{"formula": "La6C2N", "sg": "C2/m", "case": "(010) surface, 7.3 Å film", "xc": "PET-OMAD-S (machine-learned potential)", "surface formation energy [J/m^2]": 0.71}
{"formula": "GaCeO3 (100)", "sg": "Pnma", "case": "5.5 Å thick layer", "xc": "GGA-PBEsol", "surface formation energy [J/m^2]": 1.02}
{"formula": "Sc3GeTe2 (010)", "sg": "C2/c", "case": "18.1 Å thick layer", "xc": "GGA-PBEsol", "surface formation energy [J/m^2]": 1.41}
{"formula": "SnGeO4", "sg": "I41md", "case": "(100) surface, 9.8 Å film", "xc": "HSE", "surface formation energy [J/m^2]": 1.06}
{"formula": "MgCdSSe", "sg": "P3m1", "case": "(11-20) surface, 8.3 Å film", "xc": "mBEEF", "remark": "doubtful: it includes the strain energy of another functional's geometry", "surface formation energy [J/m^2]": 0.42}
{"formula": "Ti2GeN (11-20)", "sg": "R-3m", "case": "9.0 Å thick layer", "xc": "DFT-LDA", "remark": "doubtful: it includes the strain energy of another functional's geometry", "surface formation energy [J/m^2]": 2.20}
{"formula": "InPd3 (0001)", "sg": "P6_3/mmc", "case": "11.3 Å thick layer", "xc": "MS-PBEl", "remark": "doubtful: it includes the strain energy of another functional's geometry", "surface formation energy [J/m^2]": 1.24}
{"formula": "CaCs2Cl2I2 (100)", "sg": "I4/mmm", "case": "10.8 Å thick layer", "xc": "PET-OMat-S (machine-learned potential)", "surface formation energy [J/m^2]": 0.15}
{"formula": "TaCuRb2S4 (100)", "sg": "Fddd", "case": "6.9 Å thick layer", "xc": "N12", "remark": "doubtful: it includes the strain energy of another functional's geometry", "surface formation energy [J/m^2]": 0.94}
{"formula": "Bi2SnBa2 (100)", "sg": "P4/mbm", "case": "21.0 Å thick layer", "xc": "GGA-PBEsol", "remark": "doubtful: the reference from which the result counts may be unsound", "surface formation energy [J/m^2]": 0.40}
{"formula": "GaMnSi (101)", "sg": "I4/mmm", "case": "8.7 Å thick layer", "xc": "PET-OMat-S (machine-learned potential)", "surface formation energy [J/m^2]": 1.58}
{"formula": "Co3PdSiGe3 (010)", "sg": "Cm", "case": "7.1 Å thick layer", "xc": "GGA-PBEsol", "surface formation energy [J/m^2]": 1.54}
{"formula": "orthorhombic perovskite CrScO3 (001)", "case": "5.0 Å thick layer", "xc": "PET-OMat-S+D3(BJ) (machine-learned potential)", "remark": "not the ground state", "surface formation energy [J/m^2]": 1.96}
{"formula": "IrSiTe (010)", "sg": "P2_1/c", "case": "9.4 Å thick layer", "xc": "HSEsol", "remark": "doubtful: it includes the strain energy of another functional's geometry", "surface formation energy [J/m^2]": 1.69}
{"formula": "NaTmS2O8", "sg": "P21/m", "case": "(010) surface, 6.9 Å film", "xc": "r²SCAN", "remark": "doubtful: it includes the strain energy of another functional's geometry", "surface formation energy [J/m^2]": 0.41}
{"formula": "Co4HfGe6 (001)", "sg": "I-42m", "case": "4.3 Å thick layer", "xc": "r²SCAN", "surface formation energy [J/m^2]": 1.58}
{"formula": "ordered Zr0.5Ti0.5C (11-20)", "sg": "R-3m", "case": "6.4 Å thick layer", "xc": "PET-OMat-S (machine-learned potential)", "surface formation energy [J/m^2]": 2.95}
{"formula": "Ca2LaN2", "sg": "R-3m", "case": "(11-20) surface, 5.5 Å film", "xc": "r²SCAN+SOC", "surface formation energy [J/m^2]": 1.11}
{"formula": "ZrWO4", "sg": "I41/amd", "case": "(110) surface, 3.5 Å film", "xc": "HSE", "remark": "doubtful: it includes the strain energy of another functional's geometry", "surface formation energy [J/m^2]": 0.85}
{"formula": "BiAu2Y2 (100)", "sg": "P4/mbm", "case": "7.9 Å thick layer", "xc": "optB88-vdW", "remark": "doubtful: it includes the strain energy of another functional's geometry", "surface formation energy [J/m^2]": 1.12}
{"formula": "Zn2Cd3Se2Te3 (010)", "sg": "Imm2", "case": "8.7 Å thick layer", "xc": "r²SCAN", "surface formation energy [J/m^2]": 0.29}
{"formula": "Sr3Pd2As3", "sg": "Cmcm", "case": "(110) surface, 8.1 Å film", "xc": "MS1", "remark": "doubtful: it includes the strain energy of another functional's geometry", "surface formation energy [J/m^2]": 0.94}
{"formula": "LiCsTeCl6 (11-20)", "sg": "P312", "case": "9.9 Å thick layer", "xc": "HSE03", "remark": "doubtful: it includes the strain energy of another functional's geometry", "surface formation energy [J/m^2]": 0.18}
{"formula": "VZr2Si2 (100)", "sg": "P4/mbm", "case": "9.9 Å thick layer", "xc": "GGA-PBEsol", "surface formation energy [J/m^2]": 2.62}